Computed values

Crystal & System & Method & Remark & Result \\
\hline
hydroxylated wurtzite ZnO(0001), with 5.6 bridging OH per nm² & ordered monolayer of the silanetriol C12H28O3Si (O-H* + R-Si(OH)3 → O-Si(OH)2R* + H2O, R = dodecyl), 3.7 molecules per nm², 2 per cell & rev-vdW-DF2 & this kind of calculation missed its lab check; the polar slab has an unscreened field; such changes were mostly too negative; the silanes aren't cross-linked; protons moved, so the layer isn't quite the equation's product; includes a rearrangement of the surface & change in work function on coating (the step in the vacuum level, with no band bending) 1.69 eV \\
bare Al(111) & ordered monolayer of the alcohol C18H38O (R-OH → RO* + ½ H2, R = octadecyl), 3.63 molecules per nm², 1 per cell & BEEF-vdW on rev-vdW-DF2 geometries & this kind of calculation missed its lab check; such changes were mostly too negative; a thicker slab binds a little more weakly & change in work function on coating -1.41 eV \\
bare rutile GeO2(110) & ordered monolayer of the carboxylic acid C7H6O2 (R-COOH → RCOO* + H*, R = phenyl, H* on a surface anion), 2.8 molecules per nm², 1 per cell & BEEF-vdW on rev-vdW-DF2 geometries & this kind of calculation missed its lab check; sensitive to the slab's thickness; such changes were mostly too negative & change in work function on coating (the step in the vacuum level, with no band bending) -2.99 eV \\
bare rutile SnO2(110) & ordered monolayer of the phosphonic acid C12H11O3P (R-PO(OH)2 → RPO3H* + H*, R = biphenyl-4-yl, H* on a surface anion), 2.33 molecules per nm², 1 per cell & optB88-vdW on rev-vdW-DF2 geometries & this kind of calculation missed its lab check; sensitive to the slab's thickness; such changes were mostly too negative; protons moved, so the layer isn't quite the equation's product; may be far off, as the layer closes the slab's gap & change in work function on coating (the step in the vacuum level, with no band bending) -0.99 eV \\
pristine GaN(10$\bar{1}$0) & ordered monolayer of the carboxylic acid C11H5F17O2 (R-COOH → RCOO* + H*, R = 1H,1H,2H,2H-perfluorodecyl, H* on a surface anion), 3.04 molecules per nm², 1 per cell & BEEF-vdW on rev-vdW-DF2 geometries & this kind of calculation missed its lab check; such changes were mostly too negative & change in work function on coating (the step in the vacuum level, with no band bending) 0.20 eV \\